First-principles data

Co2AgCu3 (Pm)
functional: r2SCAN
density of states within about 0.2 eV of the Fermi level: 0.553 states/eV per atom
spin polarisation near the Fermi level: -49.16 %
largest spin moment on one atom: 1.956 μB

B2 MgAg (Pm-3m), at 8 GPa
functional: PBEsol
density of states within about 0.2 eV of the Fermi level: 0.263 states/eV per atom
mean Fermi velocity: 12.92 10⁵ m/s
Drude plasma energy (mean over directions): 8.748 eV
resistivity times mean free path, ρλ (mean over directions): 8.785 10⁻¹⁶ Ω m²

MgRuAs2 (R3m), on the lattice of MgRuP2
functional: PBE
density of states within about 0.2 eV of the Fermi level: 0.761 states/eV per atom
mean Fermi velocity: 3.897 10⁵ m/s

Cu4RbS3 (P4/mmm, no. 123), strained +5.4% in shear between [110] and [001]
functional: PBE
density of states within about 0.2 eV of the Fermi level: 0.519 states/eV per atom
energy relative to the unstrained cell: 3.097 meV/atom
shear stress: 1.001 GPa

SnTiO2 (R-3m)
functional: PBEsol
remark: doubtful
density of states within about 0.2 eV of the Fermi level: 0.514 states/eV per atom

WTiSi4 (Amm2, no. 38)
functional: PBE+rVV10L
density of states within about 0.2 eV of the Fermi level: 0.576 states/eV per atom

MoFeB (P-62m), on the lattice of NbFeB
functional: revPBE
density of states within about 0.2 eV of the Fermi level: 0.558 states/eV per atom
spin polarisation near the Fermi level: 9.48 %

CuCo (P-6m2, no. 187)
functional: rSCAN
density of states within about 0.2 eV of the Fermi level: 0.525 states/eV per atom
mean Fermi velocity: 5.275 10⁵ m/s
spin polarisation near the Fermi level: -45.05 %
largest spin moment on one atom: 1.938 μB

Cu (Fm-3m), +2% biaxial strain in the (001) plane
functional: PBE
remark: doubtful: the differences between the cells may be largely numerical noise or rounding
density of states within about 0.2 eV of the Fermi level: 0.307 states/eV per atom

TaSe2, sheet
functional: PBE+SOC
density of states within about 0.2 eV of the Fermi level: 0.725 states/eV per atom

InPb4Te5 (I4/mmm), -3% uniaxial strain along [100]
functional: PBE
remark: doubtful: the k-mesh, or the interpolation on it, may be too coarse
density of states within about 0.2 eV of the Fermi level: 0.165 states/eV per atom

Sn3Ge5 (P3m1), +0.75% uniaxial strain along [11-20]
functional: r2SCAN
density of states within about 0.2 eV of the Fermi level: 0.120 states/eV per atom

ordered Ba0.5Sr0.5NbO3 (P4/mmm, no. 123), at p = 10 GPa
functional: LDA
density of states within about 0.2 eV of the Fermi level: 0.240 states/eV per atom

Ta3WSi2Ge2 (Pm, no. 6)
functional: rSCAN
density of states within about 0.2 eV of the Fermi level: 0.413 states/eV per atom

Fe (Fm-3m, no. 225)
functional: r2SCAN
remark: doubtful
density of states within about 0.2 eV of the Fermi level: 1.567 states/eV per atom
mean Fermi velocity: 3.830 10⁵ m/s
shear modulus (Hill average): 190.1 GPa
Young's modulus (Hill average): 475.7 GPa
elastic constant C11: 463.0 GPa
elastic constant C12: 246.4 GPa
measured: Fe (α bcc, Im-3m): shear modulus 82 GPa; Fe (α, Im-3m): Young's modulus 210 GPa (293 K)

AlAg (P-6m2, no. 187)
functional: r²SCAN+D3(BJ)
density of states within about 0.2 eV of the Fermi level: 0.216 states/eV per atom
mean Fermi velocity: 10.01 10⁵ m/s

MnNb2B2 (P4/mbm, no. 127), FM
functional: TPSS
density of states within about 0.2 eV of the Fermi level: 0.507 states/eV per atom
spin polarisation near the Fermi level: 35.12 %
largest spin moment on one atom: 0.464 μB

ReMo2 (Fmmm, no. 69)
functional: PBE
density of states within about 0.2 eV of the Fermi level: 0.878 states/eV per atom
mean Fermi velocity: 6.551 10⁵ m/s

TiCsICl2 (P4/mmm, no. 123), uniaxial [100] strain of -2.25%, laterally clamped
functional: PBE
density of states within about 0.2 eV of the Fermi level: 0.669 states/eV per atom
spin polarisation near the Fermi level: 100 %
largest spin moment on one atom: 1.438 μB

ordered Hf0.5Zr0.5C (R-3m, no. 166), strained +3% in shear between [1-100] and [0001]
functional: r2SCAN
density of states within about 0.2 eV of the Fermi level: 0.126 states/eV per atom

Nb2Cr2CN (P4mm), -3% uniaxial strain along [100]
functional: SCAN
density of states within about 0.2 eV of the Fermi level: 0.368 states/eV per atom

CoNiSi4 (P4/mmm)
functional: r2SCAN
density of states within about 0.2 eV of the Fermi level: 0.167 states/eV per atom

VTaZrSc (Pmm2, no. 25), biaxially strained by +2.25% in the (001) plane
functional: r2SCAN
density of states within about 0.2 eV of the Fermi level: 1.072 states/eV per atom
mean Fermi velocity: 3.122 10⁵ m/s

Ti3VSi2Ge2 (Pm, no. 6), under biaxial strain of +2.4% in the (010) plane, other dimensions fixed
functional: LAK
density of states within about 0.2 eV of the Fermi level: 0.504 states/eV per atom